| Crystal | Space group | Case | Theory | Remark | Result |
|---|---|---|---|---|---|
| LiCdInSe3 | Cm | - | MACE-MPA-0 (machine-learned potential) | - | bulk modulus 32 GPa |
| (100) Al₂PdPtLa surface | P4/nmm, #129 | 8.7 Å film | r2SCAN | - | mean distance to the nearest neighbour 2.604 Å; distance between the film's outermost nuclei 6.952 Å; shortest distance between two atoms 2.470 Å |
| Hf₃Si₂ | P4/mbm, #127 | Pt(Si), 1 in 12 | PET-MAD-S 1.6 (machine-learned potential) | - | substitution energy 0.22 eV |
| ZnRu₅Nb₄ | P4/mmm, #123 | - | MACE-MPA-0 (machine-learned potential) | - | lowest optical phonon at the zone centre (negative if imaginary) 50.92 cm⁻¹ |
| LaAuAs | P3m1 | (11-20) surface, 4.4 Å film | PBEsol | - | work function 4.09 eV |
| Pb3Sn2S5 | C2/m | (100) surface, 10.6 Å film | HSE06 | - | theoretical band gap 0.68 eV |
| (112̄0) Cu₂AgNi surface | R3̄m, #166 | 5.2 Å film | PBEsol | - | work function 4.41 eV |
| (100) InAu₂Ni surface | I4/mmm, #139 | 6.1 Å film | HISS | - | theoretical band gap 0.00 eV |
| CoSn2 | I4/mcm | Pt substituting for Sn, 1 in 16 | PBEsol | - | density of states within about 0.4 eV of the Fermi level 0.675 states/eV per atom |
| Pd₅CrTe | P4/mmm, #123 | - | TASK | not the ground state | density of states within about 0.4 eV of the Fermi level 0.711 states/eV per atom; spin polarisation near the Fermi level 58.49 %; largest spin moment on one atom 3.913 μB |
| (110) ordered LaAs₀.₅Sb₀.₅ surface | P4/mmm, #123 | 9.4 Å film | HISS+SOC | doubtful: the gap is so narrow that the bands may be crossed or inverted | theoretical smallest direct gap 0.059 eV |
| (112̄0) ZnK₄Sb₂ surface | R3̄m, #166 | 11.9 Å film | HSE12 | doubtful: it includes the strain energy of another functional's geometry | surface energy 0.25 J/m2 |
| Hf4InTe8 | R-3m | neutral In interstitial, 26-atom cell | PBEsol | - | density of states within about 0.4 eV of the Fermi level 0.402 states/eV per atom |
| GdCuOSe | P4/nmm | (100) surface, 5.8 Å film | HISS | - | net moment 1.75 μB/atom |
| LiNa₂PSe₄ | I4̄, #82 | - | AM05 | - | mean electron mass 0.84 m_e |
| Co₄Ir₂TaTi | Pmm2, #25 | neutral Ir(Ti), 32-atom cell | r2SCAN | - | density of states within about 0.4 eV of the Fermi level 0.886 states/eV per atom |
| (110) PtCoLa₂Ge₄ surface | Amm2, #38 | 4.6 Å film | vdW-DF | - | work function 3.43 eV |
| AlScTe₃ | R3̄, #148 | - | optB88-vdW | doubtful: it includes the strain energy of another functional's geometry | energy of mixing from Sc2Te3 and Al2Te3 in the R-3 structure 34.20 meV/atom |
| V₅Ti | Cmmm, #65 | - | MACE-MPA-0 (machine-learned potential) | - | energy of formation 0.04 eV/atom |
| (100) HgK₂SeTe surface | P2₁/m, #11 | 15.9 Å film | LDA | - | electron affinity 3.09 eV |
| Ag2Cu7Al3 | Imm2 | - | r2SCAN | - | lattice constant a 3.673 Å; lattice constant b 11.13 Å; lattice constant c 7.688 Å |
| 1T-platinum ditelluride | - | Ni(Pt), 1 in 9 | HSE06 | - | substitution energy 0.79 eV |
| Zr6B2CS3 | P-1 | Br substituting for S (site 1 of 2), 1 in 9 | PET-OMat-S (machine-learned potential) | - | substitution energy 1.72 eV |
| TiNb₂C₃ | C2/m, #12 | - | SevenNet-l3i5 (machine-learned potential) | without LO-TO splitting | top optical phonon 690 cm-1 |